formula & space group & system & method & remark & result \\
\hline
a-InGaO (In:Ga = 3:1) & - & In atom (bonded to 5 O; 3.76 Å from the defect) at an O vacancy holding one H (charge +1; as H on metal; the missing O was bonded to 3 In and 1 Ga; nearest metals In at 2.0 Å, In at 2.2 Å, In at 2.3 Å, Ga at 2.9 Å and In at 3.7 Å) & r²SCAN & not checked against measurements; a learned potential made the glass; without the cell's charged background, about 0.2 eV higher per unit of positive charge; with the core hole its sign may differ & initial-state In 1s binding-energy shift (relative to its element's mean in the defect-free film) -0.23 eV; initial-state In 1s binding-energy shift (relative to the same atom without the defect) -0.01 eV \\
CoSi2(111) without adsorbates, its outer trilayer consisting of one Co plane between two Si planes & - & Zn atom (in CH3Zn; bonded to C, and to Co of the surface) of reacted ZnMe2 (split into CH3Zn (on Co) and CH3 (on Si)), surface coverage 0.91 nm⁻² & r2SCAN ΔSCF on r2SCAN+rVV10 geometries & its lab check passed, but had no case like this; its calibration, in a metal, may not carry over; other products may be lower & core-level Zn 2p3/2 binding energy (from the Fermi level, calibrated to one measured line) 1021.20 eV \\
ruthenium aluminide & Pm-3m & substrate-free layer, 0.78 nm thick, parallel to the (111) plane, thickness 9 atomic layers, two Al-terminated surfaces, plus an ordered top-side Cl adlayer, areal density 6.5 at./nm² & PBEsol on rescaled r2SCAN geometries & this method missed its lab check on elements' work functions & work function (mean of the top and bottom faces) 4.82 eV \\
an O vacancy in amorphous Ga-Zn oxide (Ga:Zn = 1:1) & - & 162-atom sample no. 2 & HISS + transition-state theory with r2SCAN prefactors & a learned potential made the glass; not checked against measurements; corrected for the glass's own relaxation & log10 of the defect's diffusivity in cm²/s (at 100 °C, Fermi level at the conduction band minimum, with trapping at charge 0) -31.1; log10 of the defect's diffusivity in cm²/s (at 200 °C, Fermi level at the conduction band minimum, with trapping at charge 0) -24.9; log10 of the defect's diffusivity in cm²/s (at 300 °C, Fermi level at the conduction band minimum, with trapping at charge 0) -20.8; log10 of the defect's diffusivity in cm²/s (at 400 °C, Fermi level at the conduction band minimum, with trapping at charge 0) -18.0 \\
aqueous reaction H2O + H12N4O2Si4 (SMILES O[Si]1(O)N[SiH2]N[SiH2]N[SiH2]N1) → Si(OH)3(NHSiH2NHSiH2NHSiH2NH2) & - & purely implicit solvation in pure water, undissociated molecules at 1 M & PBE0-D3(BJ)/SMD//B3LYP-D4 & checked against only a few measurements & Gibbs energy of reaction at 25 °C -19.0 kJ/mol \\
gaseous AlPhCl & - & name: chloro(phenyl)aluminium & ωB97M-V without VV10//ωB97X-D3(BJ) & not checked against measurements & mean static electronic polarizability 17.9 Å³ \\
polar orthorhombic ZrO2 whose cation sites are 6.25% Y and 3.12% Ge, with 1.56% of the O sites vacant to compensate & - & cell and ions relaxed to zero stress, single Zr29Y2GeO63 SQS cell, single-domain state, 1 along the long axis, 3 along P measured from the fluorite phase & LDA & not checked against measurements & elastic constant C11 344 GPa; elastic constant C22 389 GPa; elastic constant C33 378 GPa; elastic constant C23 134 GPa; elastic constant C13 118 GPa; elastic constant C12 149 GPa \\
p-OSG (SiCOH) with 2 CH3 per 3 Si (cell composition Si27C18O45H54) & - & reaction Si-O + HF → Si-F + H-O of one molecule with one Si-O bond, lowest of all such bonds tested & rev-vdW-DF2 on r2SCAN+rVV10 geometries & barely checked against measurements; the glass is a bond-switching model; probably about 0.2 eV too low, to judge by coupled cluster on molecules & transition-state energy (relative to the free gas and the empty glass) 0.63 eV \\
Hf0.5Zr0.5O2 (polar orthorhombic, No. 29) doped with Ta on 6.25% of cation sites and N on 3.12% of anion sites & - & cell and ions relaxed to zero stress, single Hf15Zr15Ta2O62N2 SQS cell, single-domain state, 1 along the long axis, 3 along P measured from the fluorite phase & r2SCAN+rVV10 & not checked against measurements & elastic constant C11 392 GPa; elastic constant C22 410 GPa; elastic constant C33 402 GPa; elastic constant C23 134 GPa; elastic constant C13 114 GPa; elastic constant C12 150 GPa \\
In4NiSr & Cmcm & r²SCAN meta-GGA geometry, axes labelled b, c, a from longest to shortest & r2SCAN+SOC & - & product ρλ of resistivity and mean free path (constant mean free path, along a) 12.1 ×10⁻¹⁶ Ω m²; product ρλ of resistivity and mean free path (constant mean free path, along b) 23.7 ×10⁻¹⁶ Ω m²; product ρλ of resistivity and mean free path (constant mean free path, along c) 18.3 ×10⁻¹⁶ Ω m²; product ρλ of resistivity and mean free path (constant mean free path, from the conductivity's mean over directions) 16.7 ×10⁻¹⁶ Ω m² \\
gas-phase reaction CH2CHNH2 → C2H2 + NH3 & - & - & PBE0-D3(BJ) & not checked against measurements & reaction enthalpy at 298 K 165.3 kJ/mol; reaction entropy at 298 K and 1 bar 126 J/(mol K) \\
4H-silicon carbide & P63mc & substitutional indium impurity at the silicon site (In_Si), global-minimum configuration found for each charge state & r²SCAN & not checked against measurements & lowest principal value of the elastic dipole (positive if it expands the crystal) (charge -1, Fermi level at the valence band top) 13.8 eV; middle principal value of the elastic dipole (positive if it expands the crystal) (charge -1, Fermi level at the valence band top) 13.8 eV; highest principal value of the elastic dipole (positive if it expands the crystal) (charge -1, Fermi level at the valence band top) 17.9 eV \\
Ta3N5 & Cmcm & interstitial H & DD-RSH-CAM & - & distance from the H atom to its nearest neighbour, N (charge +1) 1.03 Å \\
Cu at the coincidence interface of Rh(111) with β-Si3N4(0001) & - & one solute atom per 1.56 nm², matched at 25:3 surface cells, rotated by 30°, Si3N4 strained by 2% and 2% & r²SCAN & this method missed its lab check; an idealized interface, with no sites tried inside the Si3N4; the host has moments that may be an artifact; may not be fully relaxed & Rice-Wang change in the work of separation per solute atom (negative if embrittling) (solute on the Rh fracture surface) 0.18 eV; change in the work of separation per area (solute on the Rh fracture surface) 0.02 J/m² \\
adsorbate-free Mo(110) & - & reaction W(CO)6 → W(CO)5* + CO* (dissociative adsorption), 1.12 nm² slab cell & transition-state theory on RPBE//r2SCAN+rVV10 & r2SCAN+rVV10 missed its lab check on barriers & log10 of the rate constant of crossing the barrier in s⁻¹ (from the adsorbed state, 100 °C) 9.3; log10 of the rate constant of crossing the barrier in s⁻¹ (from the adsorbed state, 200 °C) 10.0; log10 of the rate constant of crossing the barrier in s⁻¹ (from the adsorbed state, 300 °C) 10.4; log10 of the rate constant of crossing the barrier in s⁻¹ (from the adsorbed state, 400 °C) 10.7 \\
•C≡Si_3 centre near the polar-face 4H-SiC/SiO2 interface & - & 0.8 Å into the 4H-SiC from interface 2, the C face, (000-1), of 4H-SiC against SiO2, total charge -1, reaction: C-H + H in a bond of the channel → bare C + H2 & HSE & one path at one site in one model; the bonds that change differ from those named; an end point may not be fully relaxed; more than one step, with one saddle converged; this method missed its lab check & energy of the transition state relative to the neutral dangling bond alone, H2 in the gas and an electron at the conduction edge of 4H-SiC 1.50 eV \\
Si0.5Ge0.5(100)-(2×1), with one Cl on each dimer atom & - & etch step (*Ge)(*GeCl)(*Si)SiCl + HCl(g) → (*GeCl)(*Si)SiCl2 + *GeH (HCl breaking the Si-Ge back bond), 1.22 nm² cell & transition-state theory on ωB97M-V//r2SCAN+rVV10 & r2SCAN+rVV10 missed its lab check on barriers; one random arrangement of the alloy & log10 of the rate of crossing the barrier in s⁻¹ (from the gas at 1 Torr, per free site, 25 °C) -24.5; log10 of the rate of crossing the barrier in s⁻¹ (from the gas at 1 Torr, per free site, 250 °C) -12.8; log10 of the rate of crossing the barrier in s⁻¹ (from the gas at 1 Torr, per free site, 600 °C) -6.4; log10 of the rate constant of crossing the barrier in s⁻¹ (from the adsorbed state, 25 °C) -17.9 \\
Si(111) whose top-layer Si atoms each carry one F & - & etch step (*Si)3SiF + H(g) → (*Si)2SiHF + *Si• (H• breaking the Si-Si back bond), lateral cell area of 1.15 nm² & transition-state theory on rev-vdW-DF2//r2SCAN+rVV10 & r2SCAN+rVV10 missed its lab check on barriers; semilocal DFT tends to lower or remove radicals' barriers; the saddle may be that of another motion & log10 of the rate of crossing the barrier in s⁻¹ (from the gas at 1 Torr, per free site, 25 °C) 5.4; log10 of the rate of crossing the barrier in s⁻¹ (from the gas at 1 Torr, per free site, 250 °C) 5.4; log10 of the rate of crossing the barrier in s⁻¹ (from the gas at 1 Torr, per free site, 600 °C) 5.4 \\
the gas-phase dissociative electron attachment e⁻ + IrHCl3 → IrHCl2 + Cl⁻ & - & - & PBE0-D3(BJ)//ωB97X-D3(BJ) & not checked against measurements & thermochemical threshold energy at 0 K -1.06 eV \\
BPSG dielectric containing three boron and two phosphorus atoms per 14 silicon atoms (represented by Si28B6P4O75) & - & one H2 molecule, lowest-energy solute site in one amorphous cell, centred 3.06 Å from the nearest atom of the solute-free host, minimum solute–host separation r(H–O) = 2.73 Å & PBE0-D3(BJ) on r2SCAN+rVV10 geometries & not checked against measurements; the glass is a bond-switching model & solution energy (from the free gas, negative if bound) -0.18 eV \\
cyclo[C(CHCH2)CCCHCH]_ad + O_ad → cyclo[C(CHCH)CCCHCH]_ad + OH_ad on the (10-15) surface of Ru & - & - & harmonic transition-state theory on RPBE//rev-vdW-DF2 & - & log10 of the forward rate constant in s⁻¹ (200 °C, per site at unit coverages) -4.9; log10 of the forward rate constant in s⁻¹ (300 °C, per site at unit coverages) -1.9; log10 of the forward rate constant in s⁻¹ (400 °C, per site at unit coverages) 0.3; log10 of the backward rate constant in s⁻¹ (300 °C, per site at unit coverages) 2.4 \\
SiO2(101) (α-cristobalite, single SiOH: 4.9 nm⁻²) & - & C atom (in C9H23Al2O2; bonded to 3 H and C; one of 4 alike) of the adsorbed product of the step O-SiMe3* + [AlMe2(OiPr)]2 → O-Al2Me3(OiPr)2* + SiMe4 (earlier: SiMe3(NMe2) binds at O-H and loses NMe2 as HNMe2), surface coverage 0.61 nm⁻² & HSE06 ΔSCF on r2SCAN+rVV10 geometries & not checked against measurements; the product may have lower forms & core-level C 1s binding-energy shift (relative to C bonded to 3 H and C in gaseous [AlMe2(OiPr)]2) -0.30 eV \\
amorphous InGaZnO4 & - & Ga atom (bonded to 4 O; 3.94 Å from the defect) at an O vacancy holding one H (charge +1; as H on metal; the missing O was bonded to 1 In, 1 Ga and 2 Zn; nearest metals Ga at 1.9 Å, In at 2.3 Å, Zn at 2.6 Å, Zn at 3.1 Å and In at 3.6 Å) & r²SCAN & such values missed their lab check; a learned potential made the glass; includes a lasting rearrangement of the glass & quadrupole coupling C_Q of ⁷¹Ga 17.9 MHz; field-gradient asymmetry η 0.27 \\
reaction Mo((CH3)3CN)(N(CH3)2)* → Mo(N(CH3)2)* + (CH3)3CN* on Si-terminated Mo5Si3(110) & - & - & optB88-vdW//rev-vdW-DF2 & the same calculation in rev-vdW-DF2 missed its lab check; a ligand is bound by another atom than usual; no saddle was found on the path & energy of the proposed path's top above the adsorbed reactant 0.33 eV \\
Al3Ti & I4/mmm & Cl on Al's site, the 4d Al site, D022 structure & RPBE + defect scattering theory & not checked against measurements & residual resistivity in the dilute limit (averaged over directions) 13.9 μΩ cm per at.% \\
Al3N4Y & Cm & nickel at an interstitial site (Ni_i), chemically ordered alloy & r²SCAN & - & Bader charge of the Ni atom (defect charge +3) 0.84 e; Bader charge of the Ni atom (defect charge +2) 0.75 e; Bader charge of the Ni atom (defect charge +1) 0.32 e; Bader charge of the Ni atom (defect charge 0) -0.27 e \\
pair of neutral V and In atoms in vacuum & - & lowest of the calculated electronic states & scalar-relativistic r2SCAN & - & energy of the next electron configuration found above the lowest (1 Å apart) 0.47 eV; energy of the next electron configuration found above the lowest (1.1 Å apart) 0.18 eV; energy of the next electron configuration found above the lowest (1.2 Å apart) 0.06 eV; energy of the next electron configuration found above the lowest (1.3 Å apart) 0.11 eV; energy of the next electron configuration found above the lowest (1.4 Å apart) 0.27 eV; energy of the next electron configuration found above the lowest (1.5 Å apart) 0.39 eV \\
gas-phase dissociation PH2(SMe) → PH(SMe) + H & - & - & ωB97M-V//ωB97X-D3(BJ) & not checked against measurements & bond dissociation energy at 0 K 3.16 eV \\
gaseous TaO2F⁺ & - & doublet, cation of: fluorodioxotantalum & ωB97X-D3(BJ) & - & shortest Ta-O distance (center to ligand) 1.687 Å; longest Ta-O distance (center to ligand) 1.838 Å; Ta-F distance 1.830 Å; smallest F-Ta-O angle 107 degrees; largest F-Ta-O angle 108 degrees; O-Ta-O angle 97 degrees \\
bare copper(111) & - & reaction [C6H5S]* + HfCp(NMe2)3 → NMe2* + [C6H5S]Hf(C5H5)(NMe2)2 (HfCp(NMe2)3 = (cyclopentadienyl)tris(dimethylamido)hafnium) at a full inhibitor layer of benzenethiol (bound by PhSH → C6H5S* + ½ H2; 5.4 per nm²), lateral cell area: 1.48 nm² & r2SCAN+rVV10 & not checked against measurements; a surface atom is drawn up, over an unknown barrier; an inhibitor lifts off the surface, over an unknown barrier; from a constrained structure, not a true saddle & transition-state energy (relative to the separated reactants) 1.59 eV; activation barrier (from the adsorbed state) 2.24 eV \\
HfO2 & P21/c & baddeleyite structure, axes a < b < c, β = 100°, in uniaxial strain normal to (010), lateral lattice held & HSE06 on r2SCAN geometries & not checked against measurements & ideal strength in uniaxial strain (estimated at r2SCAN's peak strain) 23.1 GPa \\
cyclo[C(CH2CH3)(SiH)CHCHCHCH]* → cyclo[C(CH2CH3)(Si)CHCHCHCH]* + H* on Ni/Si-terminated NiSi(111) & - & - & rev-vdW-DF2 & - & Si-H distance in the transition state (breaking bond) 1.99 Å; magnitude of the transition state's imaginary frequency (rigid slab) 651 cm-1; net Bader charge on the adsorbate in the transition state -1.30 e; zero-point correction to the forward barrier -0.11 eV \\